Calculated properties

formula & space group & functional & formation enthalpy [eV atom⁻¹] \\
\hline
potassium cerium samarium sulfide (K4CeSm3S8) & R-3m, No. 166 & r2SCAN+rVV10 & -2.17 \\
Y-Al compound Y3Al & Pm-3m, No. 221 & r2SCAN & -0.19 \\